RuAl(110)/Pca2_1-Hf0.5Zr0.5O2(001)/RuAl(110) heterostructure under short-circuit boundary conditions, 8 cation planes thick, ordered alloy, CsCl-type RuAl strained to fit the film, abrupt single-domain model, polarization counted from cubic fluorite, with 1/2 N added for each outermost cation at its top interface by LDA on r2SCAN+rVV10 geometries (remark: not checked against measurements; such voltages were far off in lab checks, mostly with the wrong sign) → built-in voltage (top electron barrier minus bottom, at zero displacement field) -0.05 V
(001)-oriented polar orthorhombic Hf0.5Zr0.5O2 (space group Pca2_1) between short-circuited (110)-oriented molybdenum electrodes, 8 cation planes, ordered alloy film, bcc Mo strained in-plane to the film, monodomain with abrupt interfaces, P from cubic fluorite, top electrode's first atomic layer swapped entirely for Ta by r2SCAN+rVV10 (remark: not checked against measurements; such voltages were far off in lab checks, mostly with the wrong sign) → built-in voltage (top electron barrier minus bottom, at zero displacement field) -0.27 V